* rhombohedral Fe2CoNi2 (space group R-3m), (10-11) face, 6.4 Å film: r2SCAN surface energy 2.44 J/m²
* monoclinic ordered Hg0.6Zn0.4Te (space group C2), (100) face, 5.0 Å film: SevenNet-l3i5 (machine-learned potential) surface energy 0.20 J/m²
* trigonal PbSn2S3 (space group P-3m1), (11-20) face, 8.2 Å film: PET-MAD-S 1.6 (machine-learned potential) surface energy 0.14 J/m²
* tetragonal V5Cr4Ni (space group P4/mmm), (101) face, 11.3 Å film: PBEsol surface energy 3.34 J/m²
* orthorhombic PtNiCu3 (space group Imm2), (110) face, 6.3 Å film: SevenNet-0 (machine-learned potential) surface energy 1.41 J/m²
* monoclinic Sr4Cu2Al3 (space group C2/m), (010) face, 4.0 Å film: HSE06 (remark: doubtful: it includes the strain energy of another functional's geometry) surface energy 0.68 J/m²
* monoclinic TaW5 (space group C2/m), (100) face, 19.0 Å film: EAM (force field) surface energy 2.94 J/m²
* monoclinic YAu6Al (space group C2/m), (010) face, 6.5 Å film: PBEsol surface energy 1.18 J/m²
* Sc3AsS2 (space group P-3m1), (10-10) surface, 9.6 Å film: LDA (remark: doubtful: it includes the strain energy of another functional's geometry) surface energy 1.55 J/m²
* orthorhombic VAlF5 (space group Immm), (001) face, 7.6 Å film: r²SCAN+D3(BJ)-ATM (remark: doubtful: it includes the strain energy of another functional's geometry) surface energy 1.11 J/m²
* hexagonal GdB2 (space group P6/mmm), (11-20) face, 4.9 Å film: HSE06 (remark: doubtful: it includes the strain energy of another functional's geometry) surface energy 2.07 J/m²
* tetragonal Hf2Au3 (space group I4/mmm), (110) face, 9.8 Å film: PET-OMat-S (machine-learned potential) surface energy 1.25 J/m²
* cubic TiPdZn2 (space group F-43m), (110) face, 10.8 Å film: HSE06 (remark: doubtful: it includes the strain energy of another functional's geometry) surface energy 1.59 J/m²
* Sr2Pd2Zn3 (space group C2/m), (110) surface, 11.4 Å film: LDA (remark: doubtful: it includes the strain energy of another functional's geometry) surface energy 1.38 J/m²
* Heusler Zr2TiAl, (110) face, 4.8 Å film: HSE06 (remark: doubtful: it includes the strain energy of another functional's geometry) surface energy 1.78 J/m²
* Sc2IrAl (space group P4/mmm), (110) surface, 11.6 Å film: r2SCAN surface energy 1.51 J/m²